Simulation summary

- V2AlC in P63/mmc, Os migration by the vacancy mechanism, on Al's site, paired with a vacancy of Al: PBEsol on r2SCAN geometries (remark: not checked against measurements) solute–vacancy binding energy (positive = attractive) -0.03 eV
- NbAl₃ in #139, vacancy-assisted tungsten migration, W substituting for Al together with an Al vacancy as the initial state, whose lowest-energy solute-vacancy complex places W on an Nb site: RPBE on r2SCAN geometries (remark: not checked against measurements; the host rearranges differently round the pair and the lone vacancy) solute–vacancy binding energy (positive = attractive) 0.63 eV
- Au in #225, vacancy-assisted titanium migration, substituting for Au, as a complex with a vacant Au site: optB86b-vdW on r2SCAN geometries (remark: not checked against measurements; a moment differs between the k-meshes) solute–vacancy binding energy (positive = attractive) 0.02 eV
- ZrN in Fm-3m, Be migration by the vacancy mechanism, on Zr's site, paired with a vacancy of Zr: DFT-r2SCAN (remark: not checked against measurements) solute–vacancy binding energy (positive = attractive) 0.35 eV